First-principles data

r2SCAN run on Mg at the Rh(111)/TaN(0001) coincidence interface with Ta-terminated WC-type TaN, one impurity atom per 1.00 nm², near-coincidence match of 16:13 surface cells, in-plane rotation 13.9°, misfit accommodated by straining TaN 1.5% and 1.5% (remark: not checked against measurements; an idealized interface, with no sites tried inside the TaN; the host has moments that may be an artifact; the conductor would break within itself first) finished: fracture-surface segregation energy of a solute from a substitutional site in bulk Rh to the TaN fracture surface, negative if bound = 0.03 eV